DFT results

When BiZnO3 (space group R3) (at 300 K) is calculated with DFT-r2SCAN, the phonon frequency below which 50% of the heat is carried for a grain size of 100 nm is 45 cm^-1 and the phonon frequency below which 90% of the heat is carried for a grain size of 100 nm is 206 cm^-1. When NaAlTe2 (space group I4/mcm, No. 140) (at a temperature of 300 K) is calculated with r²SCAN+rVV10, the phonon frequency below which 50% of the heat is carried for a grain size of 100 nm is 63 cm^-1 and the phonon frequency below which 90% of the heat is carried for a grain size of 100 nm is 327 cm^-1. We ran r²SCAN+rVV10 on Ba2SnTe2S2 (space group P21/m, No. 11) (at a temperature of 300 K) and found that its phonon frequency below which 50% of the heat is carried for a grain size of 100 nm is 32 cm^-1 and its phonon frequency below which 90% of the heat is carried for a grain size of 100 nm is 108 cm^-1. We ran DFT-r2SCAN on Li2CeN2 (space group P-3m1, No. 164) (at a temperature of 300 K) and found that its phonon frequency below which 50% of the heat is carried for a grain size of 100 nm is 98 cm^-1 and its phonon frequency below which 90% of the heat is carried for a grain size of 100 nm is 186 cm^-1. We ran DFT-r2SCAN on MnGeN2 (space group Pna21) (at 600 K) and found that its phonon frequency below which 50% of the heat is carried for a grain size of 100 nm is 96 cm^-1 and its phonon frequency below which 90% of the heat is carried for a grain size of 100 nm is 219 cm^-1. We ran DFT-r2SCAN on Ca2BiO2(AsO4) (space group Cmc21) (at 300 K) and found that its phonon frequency below which 50% of the heat is carried for a grain size of 100 nm is 49 cm^-1 and its phonon frequency below which 90% of the heat is carried for a grain size of 100 nm is 341 cm^-1. We ran DFT-r2SCAN on CuAs2O6 (space group C2/m, No. 12) (at a temperature of 600 K) and found that its phonon frequency below which 50% of the heat is carried for a grain size of 100 nm is 109 cm^-1 and its phonon frequency below which 90% of the heat is carried for a grain size of 100 nm is 386 cm^-1. When ZnBr2 (zinc dibromide) (space group I41/acd, No. 142) (at a temperature of 300 K) is calculated with r²SCAN+rVV10, the phonon frequency below which 50% of the heat is carried for a grain size of 100 nm is 23 cm^-1 and the phonon frequency below which 90% of the heat is carried for a grain size of 100 nm is 56 cm^-1. We ran DFT-r2SCAN on Y4Al2O9 (space group P21/c) (at 600 K) and found that its phonon frequency below which 50% of the heat is carried for a grain size of 100 nm is 52 cm^-1 and its phonon frequency below which 90% of the heat is carried for a grain size of 100 nm is 255 cm^-1. We ran r²SCAN+U on Zn2FeCr3O8 (space group R-3m, No. 166) (at a temperature of 300 K) and found that its phonon frequency below which 50% of the heat is carried for a grain size of 100 nm is 110 cm^-1 and its phonon frequency below which 90% of the heat is carried for a grain size of 100 nm is 258 cm^-1. We ran DFT-r2SCAN on γ-copper(II) molybdate (at a temperature of 600 K) and found that its phonon frequency below which 50% of the heat is carried for a grain size of 100 nm is 53 cm^-1 and its phonon frequency below which 90% of the heat is carried for a grain size of 100 nm is 310 cm^-1. We ran r²SCAN+U on SrVO3 (space group P21/m, No. 11) (at a temperature of 600 K) and found that its phonon frequency below which 50% of the heat is carried for a grain size of 100 nm is 76 cm^-1 and its phonon frequency below which 90% of the heat is carried for a grain size of 100 nm is 512 cm^-1. We ran r²SCAN+rVV10 on WMoSe3S (space group P-6m2) (at 300 K) and found that its phonon frequency below which 50% of the heat is carried for a grain size of 100 nm is 92 cm^-1 and its phonon frequency below which 90% of the heat is carried for a grain size of 100 nm is 140 cm^-1. When TeSeF (space group P-1) (at 300 K) is calculated with r²SCAN+rVV10, the phonon frequency below which 50% of the heat is carried for a grain size of 100 nm is 58 cm^-1 and the phonon frequency below which 90% of the heat is carried for a grain size of 100 nm is 147 cm^-1. When marcasite-type nickel diselenide (at a temperature of 300 K) is calculated with DFT-r2SCAN, the phonon frequency below which 50% of the heat is carried for a grain size of 100 nm is 94 cm^-1 and the phonon frequency below which 90% of the heat is carried for a grain size of 100 nm is 149 cm^-1. We ran r²SCAN+rVV10 on ordered CdSnSb1.5P0.5 (space group C2, No. 5) (at a temperature of 600 K) and found that its phonon frequency below which 50% of the heat is carried for a grain size of 100 nm is 34 cm^-1 and its phonon frequency below which 90% of the heat is carried for a grain size of 100 nm is 87 cm^-1. We ran r²SCAN+rVV10 on Sc3AsTe3 (space group P21/m, No. 11) (at a temperature of 300 K) and found that its phonon frequency below which 50% of the heat is carried for a grain size of 100 nm is 59 cm^-1 and its phonon frequency below which 90% of the heat is carried for a grain size of 100 nm is 136 cm^-1. We ran DFT-r2SCAN on perovskite calcium zirconium sulfide (at a temperature of 600 K) and found that its phonon frequency below which 50% of the heat is carried for a grain size of 100 nm is 56 cm^-1 and its phonon frequency below which 90% of the heat is carried for a grain size of 100 nm is 170 cm^-1. We ran DFT-r2SCAN on Ba3Sr2Si2N6 (space group C2/c, No. 15) (at a temperature of 600 K) and found that its phonon frequency below which 50% of the heat is carried for a grain size of 100 nm is 55 cm^-1 and its phonon frequency below which 90% of the heat is carried for a grain size of 100 nm is 383 cm^-1. We ran r²SCAN+U on SrNi2V2O8 (space group I41cd, No. 110) (at a temperature of 600 K) and found that its phonon frequency below which 50% of the heat is carried for a grain size of 100 nm is 55 cm^-1 and its phonon frequency below which 90% of the heat is carried for a grain size of 100 nm is 268 cm^-1. When Li4TlF7 (space group F-43m, No. 216) (at a temperature of 300 K) is calculated with DFT-r2SCAN, the phonon frequency below which 50% of the heat is carried for a grain size of 100 nm is 70 cm^-1 and the phonon frequency below which 90% of the heat is carried for a grain size of 100 nm is 272 cm^-1. We ran DFT-r2SCAN on double perovskite strontium yttrium ruthenate (at a temperature of 600 K) and found that its phonon frequency below which 50% of the heat is carried for a grain size of 100 nm is 66 cm^-1 and its phonon frequency below which 90% of the heat is carried for a grain size of 100 nm is 226 cm^-1. When MgVO(AsO4) (space group P212121, No. 19) (at a temperature of 300 K) is calculated with DFT-r2SCAN, the phonon frequency below which 50% of the heat is carried for a grain size of 100 nm is 72 cm^-1 and the phonon frequency below which 90% of the heat is carried for a grain size of 100 nm is 311 cm^-1. We ran DFT-r2SCAN on ZnCr5S8 (space group I-4m2) (at 300 K) and found that its phonon frequency below which 50% of the heat is carried for a grain size of 100 nm is 79 cm^-1 and its phonon frequency below which 90% of the heat is carried for a grain size of 100 nm is 194 cm^-1. When Sm2O2(CN2) (space group P-3m1, No. 164) (at a temperature of 300 K) is calculated with DFT-r2SCAN, the phonon frequency below which 50% of the heat is carried for a grain size of 100 nm is 91 cm^-1 and the phonon frequency below which 90% of the heat is carried for a grain size of 100 nm is 179 cm^-1. When orthorhombic dysprosium manganite (at a temperature of 300 K) is calculated with r²SCAN+U, the phonon frequency below which 50% of the heat is carried for a grain size of 100 nm is 81 cm^-1 and the phonon frequency below which 90% of the heat is carried for a grain size of 100 nm is 403 cm^-1. When ordered W0.5Mo0.5Te2 (space group P-6m2, No. 187) (at a temperature of 300 K) is calculated with r²SCAN+rVV10, the phonon frequency below which 50% of the heat is carried for a grain size of 100 nm is 62 cm^-1 and the phonon frequency below which 90% of the heat is carried for a grain size of 100 nm is 99 cm^-1. When Ti2Pd2InSb (space group I-42d) (at 300 K) is calculated with DFT-r2SCAN, the phonon frequency below which 50% of the heat is carried for a grain size of 100 nm is 66 cm^-1 and the phonon frequency below which 90% of the heat is carried for a grain size of 100 nm is 121 cm^-1. We ran DFT-r2SCAN on zircon-type holmium orthophosphate (at a temperature of 600 K) and found that its phonon frequency below which 50% of the heat is carried for a grain size of 100 nm is 82 cm^-1 and its phonon frequency below which 90% of the heat is carried for a grain size of 100 nm is 235 cm^-1. We ran DFT-r2SCAN on SrB4S7 (space group Pmn21) (at 300 K) and found that its phonon frequency below which 50% of the heat is carried for a grain size of 100 nm is 132 cm^-1 and its phonon frequency below which 90% of the heat is carried for a grain size of 100 nm is 333 cm^-1. We ran DFT-r2SCAN on Mg3HgO4 (space group Cmmm) (at 300 K) and found that its phonon frequency below which 50% of the heat is carried for a grain size of 100 nm is 146 cm^-1 and its phonon frequency below which 90% of the heat is carried for a grain size of 100 nm is 378 cm^-1. When Sr3GaRhO6 (space group R-3c, No. 167) (at a temperature of 300 K) is calculated with DFT-r2SCAN, the phonon frequency below which 50% of the heat is carried for a grain size of 100 nm is 77 cm^-1 and the phonon frequency below which 90% of the heat is carried for a grain size of 100 nm is 244 cm^-1.